compound, system, functional, remark, result
"bare, unpassivated (0001) surface of the α polymorph of Al2O3", "C atom (in CH3Ga; bonded to 3 H and Ga) of reacted GaMe3 (split into CH3Ga (on O) and 2 × CH3 (on Al)), surface concentration Γ = 0.73 nm⁻²", HSE06 ΔSCF on r2SCAN+rVV10 geometries, not checked against measurements; other products may be lower, C 1s core-level shift relative to C bonded to 3 H and Ga in gas-phase GaMe3 -0.48 eV
"dehydrated a-SiO2 (strained, exposed Si sites, 1.4 free OH nm⁻²)", "C atom (bonded to N and 2 C; C-N 1.37 Å, C-C 1.39 to 1.40 Å) of intact adsorbed benzotriazole, surface concentration Γ = 0.69 nm⁻²", PBEsol ΔSCF on r2SCAN+rVV10 geometries, "not checked against measurements; one small patch, and a learned potential made the glass; the surface is metastable, as it has a lower form", "core-level C 1s binding-energy shift (relative to C bonded to N and 2 C in gaseous benzotriazole, 1.36, 1.39 and 1.41 Å from its heavy neighbours) 1.26 eV"